{"formula": "BaS4W", "sg": "I41/a", "xc": "r2SCAN meta-GGA", "electronic permittivity by r2SCAN": 5.30}